When Mg2CdZnS4 (P4mm, #99) is calculated with DFT-PBE, the lowest zone-center optical phonon frequency (negative if imaginary) is -66.39 1/cm, the average electronic part of the relative permittivity is 7.287 and the long-wavelength index of refraction (isotropic average) is 2.700. When a two-dimensional (2D) nanosheet of TaS2 (+0.8% biaxial strain in its plane) is calculated with DFT (LDA), the lowest zone-center optical phonon frequency (negative if imaginary) is 223.8 1/cm. When Cd2HgZn3Te6 (P3m1) is calculated with Stillinger-Weber (force field), the lowest zone-center optical phonon frequency (negative if imaginary) is 23.06 1/cm. When LaH2F (P6/mmm, #191) (-2% uniaxial strain along [11-20]) is calculated with DFT-r2SCAN, the lowest zone-center optical phonon frequency (negative if imaginary) is 56.49 1/cm and the average electronic part of the relative permittivity is 3.571. When Ag5CuSn2 (Pmm2, #25) is calculated with PET-MAD-S 1.6 (machine-learned potential), the lowest zone-center optical phonon frequency (negative if imaginary) is 47.13 1/cm. When ZB GaAs (-1% biaxial strain in the (110) plane) is calculated with Tersoff (force field), the lowest zone-center optical phonon frequency (negative if imaginary) is 353.2 1/cm. We ran SevenNet-l3i5 (machine-learned potential) on Sr2TiTaSe6 (P4/mmm, #123) and found that its lowest zone-center optical phonon frequency (negative if imaginary) is -68.52 1/cm. We ran GFN1-xTB (tight binding) on Al4PAs2Sb (Pm, #6) (-0.75% biaxial strain in the (010) plane) and found that its lowest zone-center optical phonon frequency (negative if imaginary) is -34.49 1/cm. We ran DFT-PBE on TiSiC2 (P3m1, #156) (+2.4% biaxial strain in the (0001) plane) and found that its lowest zone-center optical phonon frequency (negative if imaginary) is 59.43 1/cm, its average electronic part of the relative permittivity is 12.62 and its long-wavelength index of refraction (isotropic average) is 3.553. We ran PET-OMat-S (machine-learned potential) on LiRhAl2 (Fm-3m, #225) and found that its lowest zone-center optical phonon frequency (negative if imaginary) is 200.3 1/cm. When GaAl2Sb3 (P3m1, #156) (+0.8% biaxial strain in the (10-10) plane) is calculated with DFT-PBEsol, the lowest zone-center optical phonon frequency (negative if imaginary) is 43.02 1/cm. When AlB3N2Sb2 (Cm, #8) is calculated with PET-MAD-S 1.6 (machine-learned potential), the lowest zone-center optical phonon frequency (negative if imaginary) is -47.97 1/cm. When InAlPSb (Pmm2, #25) (-3% uniaxial strain along [001], other dimensions held) is calculated with PET-OMAD-S+D3(BJ) (machine-learned potential), the lowest zone-center optical phonon frequency (negative if imaginary) is 50.07 1/cm. When ordered Cd0.5Zn0.5O (P3m1, #156) (at 10 GPa) is calculated with DFT-PBEsol, the lowest zone-center optical phonon frequency (negative if imaginary) is 36.91 1/cm. When CaMg2Bi2 (P-3m1, #164) is calculated with DFT-PBEsol, the lowest zone-center optical phonon frequency (negative if imaginary) is 57.57 1/cm. We ran PET-OMat-S (machine-learned potential) on YVO3 (Pm-3m, #221) (remark: not the ground state) and found that its lowest zone-center optical phonon frequency (negative if imaginary) is -174.1 1/cm.